Calculated properties

Within r²SCAN, Li6Ac2O5(O2) [P-1] is found to have a formation energy from the elements of -2.38 eV per atom.
Within r²SCAN, monoclinic HfAu5 [C2/m, #12] is found to have a formation energy from the elements of -0.30 eV per atom.
monoclinic SrPt8P2 [C2/m, #12] was studied in r²SCAN, where its formation energy from the elements equals -0.62 eV per atom.
YRhSi [Pnma] was studied in r²SCAN, where its formation energy from the elements equals -1.11 eV per atom.
monoclinic C5H7BClNO2 [Pc, #7] was studied in r2SCAN+rVV10, where its formation energy from the elements equals -0.56 eV per atom.
monoclinic K3Bi(PO4)2 [P21/m, #11] was studied in r²SCAN, where its formation energy from the elements equals -2.31 eV per atom.
Within r²SCAN, tetragonal Ni6Zn2CN [P4/mmm, #123] is found to have a formation energy from the elements of -0.11 eV per atom.
Within r²SCAN, tetragonal CsTl2ZnF5 [I4/mcm, #140] is found to have a formation energy from the elements of -2.35 eV per atom.
Within r2SCAN+rVV10, tetragonal Ca4SnTe5 [I4/mmm, #139] is found to have a formation energy from the elements of -1.59 eV per atom.
Within r²SCAN, tetragonal Hf2Pt [I4/mmm, #139] is found to have a formation energy from the elements of -0.80 eV per atom.
SrCuZn3 [Cmcm] was studied in r²SCAN, where its formation energy from the elements equals -0.18 eV per atom.
Within r2SCAN+U, distorted trirutile CrTa2O6 is found to have a formation energy from the elements of -2.91 eV per atom.